With PBE+D3(BJ), we obtain for a free-standing 2D crystal of γ-GaSe (layer count 2) a cleavage energy of 0.31 J/m².

With hybrid DFT (HSE06), we obtain for a (001) thin film of SrSi2 (~8 Å thick, outermost Si replaced by Pb) a work function of 3.72 eV.

With DFT-PBEsol, we obtain for calcium-site barium (Ba(Ca)) in CaLi2 (I41/amd) (1 of 8 replaced) a substitution energy of 0.22 eV.

Calculations on Pt2GeSi (Pmn21) with DFT-PBE yield a lattice constant a of 3.655 Å, a lattice constant b of 5.801 Å, a lattice constant c of 6.082 Å, a density of 12.64 g/cm³, a mean distance to the nearest neighbour of 2.480 Å and a shortest distance between two atoms of 2.437 Å.

Calculations on the (11-20) surface of CdBe4S3Se2 (R3m) (3.6 Å film) with DFT (r2SCAN) yield an ionization potential of 6.61 eV.

With PBEsol+D3(BJ), we obtain for Na2MgSeS (I212121) a volume of 25.0 Å³ per atom.

With DFT-PBE, we obtain for a neutral Al-on-Sc antisite (site 1 of 2) in Sc3AlN4 (C2/m) (32-atom cell) a mean outward shift of the defect site's first shell of neighbours of -0.072 Å and a largest shift of a host atom of 0.081 Å.

Calculations on a free-standing 2D crystal of Bi3SbTe6 (Pm) (layer count 2) with hybrid DFT (HSE06) yield an ionization potential of 5.13 eV.

Calculations on a FeB-type HfSi(100) slab (Pnma) (slab thickness = 13.6 Å) with DFT-PBE (remark: doubtful: it includes the strain energy of another functional's geometry) yield a surface energy of 2.47 J/m².

Calculations on a zinc-blende AlN(110) slab (slab thickness = 6.2 Å) with BLYP yield an electron affinity of 2.71 eV. Experimentally, AlN (P63mc) has an electron affinity of 1.9 eV.

With DFT (LDA), we obtain for an Ag3Sn(100) slab (Pmmn) (slab thickness = 7.1 Å) a mean distance to the nearest neighbour of 2.876 Å, a distance between the film's outermost nuclei of 4.998 Å and a shortest distance between two atoms of 2.814 Å.

Calculations on a neutral vacancy on the tin sublattice (V(Sn)) (site 3 of 3) in ordered Sn0.375Si0.125Ge0.5 (P3m1) (calculated in a cell of 32 atoms) with DFT (LDA) yield a density of states within about 0.4 eV of the Fermi level of 0.269 states/eV per atom.